Calculated properties

| Crystal | Space group | Case | Method | Remark | Result |
|---|---|---|---|---|---|
| reaction Me-amd* → CH3NC(CH2)NCH3* + H* on Si-terminated NiSi2(111) | - | Me-amd: N,N'-dimethylacetamidinate | rev-vdW-DF2 | this method missed its lab check | forward barrier E_a,fwd, referenced to the adsorbed reactant 1.00 eV |
| gallium sesquioxide | C2/m | beta gallium oxide type, a longest, b shortest, beta = 104 deg, stretched along [101] with all other strains free to relax | r²SCAN | - | d(Ga–O) of the most stretched bond at tensile strain ε = 0% 2.016 angstrom; d(Ga–O) of the most stretched bond at tensile strain ε = 1% 2.029 angstrom; d(Ga–O) of the most stretched bond at tensile strain ε = 2.5% 2.047 angstrom; d(Ga–O) of the most stretched bond at tensile strain ε = 5% 2.090 angstrom; d(Ga–O) of the most stretched bond at tensile strain ε = 7.5% 2.150 angstrom; d(Ga–O) of the most stretched bond at tensile strain ε = 8.8% 2.183 angstrom |
| the reaction Ru(acac)2(CO)2* → Ru(CH3C(O)CHC(CH2)O)(acac)(CO)2* + H* on Ru(0001) precovered with 15.7 Si per nm² | - | 1.59 nm² cell, acac: acetylacetonate | RPBE//rev-vdW-DF2 | the search may have missed a lower arrangement of the layer; the barrier may be too low, as DFT didn't follow the whole path | saddle-point energy with respect to the gaseous reactant 1.68 eV |
| dissociation of adsorbed COOH into adsorbed COH and O on W(110) | - | - | harmonic transition-state theory on optB88-vdW//rev-vdW-DF2 | the same calculation in rev-vdW-DF2 missed its lab check on barriers | log₁₀ of the forward rate constant k_f (s⁻¹) at 200 °C 11.3; log₁₀ of the forward rate constant k_f (s⁻¹) at 300 °C 11.6; log₁₀ of the forward rate constant k_f (s⁻¹) at 400 °C 11.9; 300 °C reverse rate constant per site at unit coverages, log10(k/s⁻¹) -3.6 |
| CHC* → C2* + H* on the Al-terminated θ-CuAl2(001) surface | - | - | optB88-vdW//rev-vdW-DF2 | not checked against measurements; the surface itself rearranges | ΔE_r (each adsorbed species calculated separately) 0.25 eV |
| zincblende aluminium arsenide | F-43m | Co atom occupying an Al lattice site, 1 × 10^20 defects per cm^3, each with charge -1 and 3 unpaired electrons, no phonon scattering by free carriers | r2SCAN + T-matrix and Boltzmann transport | this method missed its lab check on dopants that give free carriers; the defect's scattering is probably a little low; leaves out scattering by the defect's spin or reorientation | average phonon-defect scattering rate at 0.5 THz due to force-constant changes only 0.0042 ns⁻¹; average phonon-defect scattering rate at 1 THz due to force-constant changes only 0.075 ns⁻¹; average phonon-defect scattering rate at 1.5 THz due to force-constant changes only 0.43 ns⁻¹; average phonon-defect scattering rate at 2 THz due to force-constant changes only 1.7 ns⁻¹; average phonon-defect scattering rate at 3 THz due to force-constant changes only 8.6 ns⁻¹; average phonon-defect scattering rate at 4 THz due to force-constant changes only 12 ns⁻¹ |
| B19 IrW | Pmma | - | r²SCAN | not checked against measurements | area fraction of open FS sheets 78 %; closed hole pocket share of the Fermi surface area 22 % |
| polar orthorhombic (Pca21) ZrO2 with Pr on 6.25% of the cation sites and compensating vacancies on 1.56% of the O sites | - | stress-free, one quasi-random Zr30Pr2O63 cell, single domain, axis 1 the long one and 3 along the polarization as counted from fluorite | r²SCAN | not checked against measurements | e33 -1.53 C m⁻²; e31 -1.83 C m⁻²; e32 -1.91 C m⁻²; e15 -0.33 C m⁻²; e24 0.69 C m⁻² |
| gaseous AuCl(C2H4)⁻ | - | doublet, anion of: chloro(ethylene)gold | ωB97X-D3(BJ) | - | energy of zero-point vibrations 1.400 eV; ω_min (harmonic) 82 cm⁻¹; highest vibrational frequency in the harmonic approximation 3223 cm⁻¹ |
| amorphous InGaZnO4 with 6.9 OH groups/nm² | - | I atom (bonded to In of the surface; accepting 2 H bonds from O) of reacted SiH2I2 (split into SiH2 (on O), I (on Zn) and I (on In)), θ = 0.86 nm⁻² | r2SCAN ΔSCF on r2SCAN+rVV10 geometries | its lab check passed, but had no case like this; one small patch, and a learned potential made the glass; the surface is metastable, as it has a lower form; other products may be lower | binding energy E_b of the iodine 3d5/2 level with respect to the vacuum level of the surface without adsorbates (calibrated to one measured line) 624.48 eV |
| H/Si(001)-(2×1), H-covered everywhere but the reaction site | - | reaction SiH3CH3(g) → SiH2CH3* + H* (dissociative adsorption) at the two atoms of one dimer (bare Si and bare Si), cell cross-section 2.36 nm² parallel to the surface | HSE06-D3(BJ)//r2SCAN+rVV10 | r2SCAN+rVV10 missed its lab check on barriers | E_a from the adsorbed state 0.22 eV; apparent activation energy (TS relative to the separated reactants) -0.37 eV; activation energy for the back reaction 2.16 eV |
| gas-phase dissociation ZnMe(OH) → ZnMe + OH | - | - | B2GP-PLYP-D3(BJ)//ωB97X-D3(BJ) | not checked against measurements | dissociation energy at 0 K 4.36 eV |
| a regular O atom (as a self-trapping site) near the interface of amorphous HfO2 on amorphous In3GaZn2O8 | - | 5.3 Å into the amorphous HfO2 from interface 2, at a site bonded to 2 Hf, Fermi level at the VBM of amorphous In3GaZn2O8 | HISS | one site in one model; not checked against measurements | formation energy referenced to the neutral as-built site, charge state 0 0.00 eV |
| Y-doped antipolar orthorhombic Pbca ZrO2 with 6.25% Y on the cation sites and 1.56% charge-compensating O vacancies on the O sites | - | on a (111) polar-phase template at 0% epitaxial strain, in its own energetically favored orientation, one Zr30Y2O63 quasirandom configuration | HSE06 on r2SCAN+rVV10 geometries | not checked against measurements | calculated band-gap energy (counting any defect levels) 4.94 eV |
| CH3CHCH3* → CH3CHCH2* + H* on the Si-terminated C54-TiSi2(111) surface | - | - | RPBE//rev-vdW-DF2 | - | forward barrier E_a,fwd, referenced to the adsorbed reactant 1.43 eV |
| dehydrated amorphous SiO2 with strained, exposed Si sites and 1.4 free OH/nm² | - | C atom (bonded to 3 H and C) of intact adsorbed BuPO3H2, θ = 0.69 nm⁻² | HSE06 ΔSCF on r2SCAN+rVV10 geometries | not checked against measurements; one small patch, and a learned potential made the glass; the surface is metastable, as it has a lower form; at best metastable, as a reacted form is lower | core-level C 1s binding-energy shift (relative to C bonded to 3 H and C in gaseous BuPO3H2) 0.22 eV |